With r2SCAN molecular dynamics, we obtain for a knocked-on molybdenum atom in MoS$_{2}$ (2H, bonded to 6 S, 150 atoms at 0 K, r2SCAN+rVV10 lattice, kick [-1 0.52 0.48 0.11], 36° off bond, 0.9 Å impact parameter with the Mo atom 3.0 Å ahead) a greatest kinetic energy of any other atom (after a recoil of 32.6 eV) of 7.8 eV and a greatest kinetic energy of any other atom (after a recoil of 35.7 eV) of 8.6 eV.
Calculations on a recoiling Al atom in AlAs (F-43m) (bonded to 4 As, 144-atom cell at 0 K, kicked about 3° off [-1-1-1], 68° from pointing at a bonded neighbour, on a line that passes 2.1 Å from the As atom 4.2 Å ahead) with r2SCAN molecular dynamics yield a greatest kinetic energy of any other atom (after a recoil of 6.91 eV) of 0.5 eV, a greatest kinetic energy of any other atom (after a recoil of 8.29 eV) of 2.4 eV, a greatest kinetic energy of any other atom (after a recoil of 9.09 eV) of 0.5 eV and a greatest kinetic energy of any other atom (after a recoil of 9.95 eV) of 0.5 eV.
Calculations on a knocked-on nitrogen atom in cubic BN (F-43m, no. 216) (struck atom coordinated to 4 B, 184 atoms per cell, 0 K, momentum transfer along [-0.08 -1 -0.75], 33° off the direction to a bonded atom, N lying 2.5 Å downrange at a lateral offset of 0.4 Å) with r2SCAN molecular dynamics yield a greatest kinetic energy of any other atom (after a recoil of 35.7 eV) of 5.7 eV.
Calculations on a recoiling Si atom in SiC (P63mc) (4H polytype, on one of the polytype's inequivalent sites, bonded to 4 C, 192-atom cell at 0 K, kicked along [1 -0.61 -0.39 0.7], 33° from pointing at a bonded neighbour, on a line that passes 0.7 Å from the Si atom 3.0 Å ahead) with r2SCAN molecular dynamics yield a greatest kinetic energy of any other atom (after a recoil of 11.9 eV) of 2.4 eV, a greatest kinetic energy of any other atom (after a recoil of 14.3 eV) of 2.9 eV, a greatest kinetic energy of any other atom (after a recoil of 17.2 eV) of 3.5 eV, a greatest kinetic energy of any other atom (after a recoil of 20.6 eV) of 4.1 eV, a greatest kinetic energy of any other atom (after a recoil of 24.8 eV) of 4.9 eV and a greatest kinetic energy of any other atom (after a recoil of 29.7 eV) of 5.6 eV.
With r2SCAN molecular dynamics, we obtain for a knocked-on oxygen atom in InGaZnO$_{4}$ (layered, Ga/Zn-ordered structure, axes b < a < c, bonded to 3 In and 1 Zn, 182-atom cell at 0 K, kicked about 3° off [001], 60° from pointing at a bonded neighbour, on a line that passes 1.7 Å from the Zn atom 4.1 Å ahead) (remark: may be off, as a trajectory didn't conserve energy well) a greatest kinetic energy of any other atom (after a recoil of 14.3 eV) of 0.9 eV.
Calculations on a recoiling Hf atom in HfO2 (monoclinic baddeleyite structure, axes a < b < c, β = 99°, bonded to 7 O, 192-atom cell at 0 K, kicked along [-0.6 -0.44 1], 25° from pointing at a bonded neighbour, on a line that passes 0.9 Å from the O atom 2.0 Å ahead) with r2SCAN molecular dynamics yield a greatest kinetic energy of any other atom (after a recoil of 35.7 eV) of 7.7 eV, a greatest kinetic energy of any other atom (after a recoil of 42.8 eV) of 9.9 eV and a greatest kinetic energy of any other atom (after a recoil of 51.4 eV) of 12.4 eV.
Calculations on a recoiling Ga atom in InGaAs2 (CuAu-ordered zinc blende structure, bonded to 4 As, 144-atom cell at 0 K, kicked along [0.33 -1 -0.5], 25° from pointing at a bonded neighbour, on a line that passes 1.0 Å from the As atom 2.3 Å ahead) with r2SCAN molecular dynamics yield a greatest kinetic energy of any other atom (after a recoil of 17.2 eV) of 7.4 eV, a greatest kinetic energy of any other atom (after a recoil of 20.6 eV) of 8.6 eV, a greatest kinetic energy of any other atom (after a recoil of 22.6 eV) of 9.3 eV and a greatest kinetic energy of any other atom (after a recoil of 24.8 eV) of 10.1 eV.